{"formula": "Hf2TiN", "sg": "Immm, orthorhombic", "xc": "the Boltzmann equation for a metal (on r2SCAN's electron-phonon coupling, with PBEsol's spin-orbit correction)", "electron MFP at 300 K [nm]": 6.2, "resistivity due to electron-phonon scattering at 300 K [μΩ cm]": 29.11, "r2SCAN resistivity of a square wire of width 8 nm at 300 K, including any spin-orbit correction [μΩ cm]": 25.0, "electron transport relaxation time τtr at 300 K (Drude model, r2SCAN, incl. any SOC correction) [fs]": 12.9, "resistivity anisotropy ρ_max/ρ_min (r2SCAN, with any spin-orbit correction)": 2.65, "electrical resistivity due to phonon scattering at 300 K in the direction of highest conductivity (r²SCAN plus any spin-orbit coupling correction) [μΩ cm]": 17.56}
{"formula": "Sc3GeSe2", "sg": "Immm, orthorhombic", "xc": "phonons alone in r2SCAN, at 300 K", "electron MFP at 300 K (r²SCAN, incl. SOC correction if any) [nm]": 10.3, "resistivity due to electron-phonon scattering at 300 K [μΩ cm]": 19.64}
{"formula": "double perovskite Ca2FeMoO6", "xc": "DFT-r2SCAN", "mean free path above which phonons carry half of the heat at 300 K (Boltzmann transport, r²SCAN) [nm]": 26.5, "four-phonon scattering fraction for heat-carrying modes at 300 K from the Boltzmann transport equation with r2SCAN [%]": 7.7}
{"formula": "Cu2CdSnTe4", "sg": "I-42m", "case": "gap: own", "xc": "Meep, on r2SCAN+rVV10", "mask's best-focus shift between two pitches [nm]": 8.7, "contrast of the reticle's dense line/space pattern [%]": 93.2}
{"formula": "BiAs2Te3", "sg": "P-3m1, trigonal", "xc": "r2SCAN+rVV10", "elastic shear modulus [GPa]": 23, "Young's modulus of elasticity [GPa]": 57}
{"formula": "tetragonal BaWO4", "case": "(112)-oriented surface", "xc": "r2SCAN+U", "surface energy σ [J/m2]": 0.53}
{"formula": "Sn5Te6", "sg": "C2/m, monoclinic", "case": "temperature: 300", "xc": "Boltzmann equation in r2SCAN", "remark": "without scattering by electrons; metallic, and in good metals electrons carry most of the heat; the lattice part leaves out scattering by electrons, so may be too high", "average lattice thermal conductivity at 300 K (r2SCAN) [W m⁻¹ K⁻¹]": 1.11, "minimum over directions of the lattice thermal conductivity κl at 300 K from r2SCAN Boltzmann transport [W m⁻¹ K⁻¹]": 0.92, "κL,max/κL,min at 300 K (r2SCAN, BTE)": 1.53}
{"formula": "MgAlCrO4 spinel", "sg": "Imma, orthorhombic", "case": "temperature: 300", "xc": "Boltzmann equation in PET-OMat, on a structure that the potential relaxed and DFT didn't", "remark": "without scattering by spins", "isotropic average of the lattice thermal conductivity κl at 300 K from MLP-based BTE calculations [W m⁻¹ K⁻¹]": 35.13, "highest principal lattice thermal conductivity at 300 K from the Peierls–Boltzmann equation with a machine-learned force field [W m⁻¹ K⁻¹]": 37.95, "lowest directional lattice thermal conductivity at 300 K from the Boltzmann transport equation with a machine-learning interatomic potential [W m⁻¹ K⁻¹]": 30.36, "lattice thermal conductivity anisotropy ratio κ_max/κ_min at 300 K (BTE, machine-learned potential)": 1.25, "direction-averaged LTC in the isotopically pure limit at 300 K (MLP-based phonon BTE) [W m⁻¹ K⁻¹]": 35.66, "a-axis lattice thermal conductivity at 300 K (BTE, machine-learned potential) [W m⁻¹ K⁻¹]": 30.36}